DFT results

Ru3NiCuAl3 (Amm2) by DFT (PBEsol) → formation energy -0.39 eV per atom
Ni$_3$PdSi$_4$ (Pm), ε_[010] = +1.2%, uniaxial by GFN1-xTB (tight binding) (remark: doubtful: it relaxed to a cell whose proportions differ from the given one's by over 8%) → volume 14.4 Å³ per atom